DFT results

bare C54-TiSi2(001), surface Ti atom (bonded to 8 Si, and to Cl of the adsorbate; 0.1 Å above the adsorbate-free surface's top heavy atom; one of 2 alike) beside reacted MoOCl4 (split into Cl2Mo (on Si and Ti), O (on Si and Ti) and 2 × Cl (on Ti)), coverage 0.64 per nm² by r2SCAN ΔSCF on r2SCAN+rVV10 geometries (remark: its lab check passed, but had no case like this; the thin slab distorts; the surface is metastable, as it has a lower form; its calibration, in a metal, may not carry over; other products may be lower) => EB(Ti 2p3/2) (EF = 0, calibrated to one experimental line) 454.24 eV
clean TiN(100), surface Ti atom (bonded to 5 N, and to Si of the adsorbate; level with the adsorbate-free surface's top heavy atom) beside the adsorbed product of the step SiH2I2 → SiH2I* + I*, surface coverage 0.86 nm⁻² by PBEsol ΔSCF on r2SCAN+rVV10 geometries (remark: its lab check passed, but had no case like this; the program warned about the relaxation's electronic state; its calibration, in a metal, may not carry over; the product may have lower forms) => EB(Ti 2p3/2) (EF = 0, calibrated to one experimental line) 454.80 eV